First-principles data

Ga-Zn-O in the amorphous phase (Ga:Zn at. ratio 5:1), Ga atom (bonded to 4 O; to 5 O without the defect; 2.47 Å from the defect) at interstitial H (charge +1; as a hydroxyl; nearest metals Ga at 2.3 Å, Ga at 2.4 Å, Ga at 2.5 Å, Ga at 2.6 Å and Ga at 3.4 Å); LAK on r2SCAN geometries (remark: such values missed their lab check; a learned potential made the glass; includes a lasting rearrangement of the glass); ⁷¹Ga quadrupolar coupling constant C_Q: -16.7 MHz